Crystal, Symmetry, Functional, Remark, ε_s
ZrPtGe, "F-43m, no. 216", GGA-PBEsol, -, 21
Bi2O2S (bismuth oxysulphide), "C2/c, no. 15", r²SCAN, -, 100
SrZrBi2O8, C2/m, r2SCAN+D3(BJ)-ATM, doubtful, 27
CsNa2SbS4, I-42m, r²SCAN, -, 7
ordered AlAs0.75Sb0.25, "Amm2, no. 38", GGA-PBEsol, doubtful, 12
Cd2GeO4, C2/m, GGA-PBEsol, doubtful, 21
Y2Sc3N5, "R3m, no. 160", GGA-PBEsol, -, 13
CaMgSe2, "R3m, no. 160", GGA-PBEsol, -, 14